VPtNi intermetallic [Imm2] (+1% strain applied along the [100] axis) was studied in DFT (LDA), where its density of states within about 0.2 eV of the Fermi level equals 0.812 states/eV per atom and its mean Fermi velocity equals 3.486 10⁵ m/s.

ordered Sn0.75Ge0.25O2 [Pmmm] was studied in SevenNet-0 (machine-learned potential), where its energy relative to the Immm order equals 13.75 meV/atom.

SrPbZr2O6 (strontium lead zirconium oxide) [I-42m] was studied in HSEsol, where its theoretical smallest direct gap equals 4.486 eV.

Within PBE+D3(BJ), ordered W0.25Mo0.75S2 [Pmm2] (+1.2% isotropic strain within the (010) plane) is found to have a lattice constant a of 3.187 Å, a lattice constant b of 12.04 Å, a lattice constant c of 5.520 Å, a density of 5.709 g/cm³, a mean distance to the nearest neighbour of 2.408 Å and a shortest distance from W to its first shell of neighbours of 2.406 Å.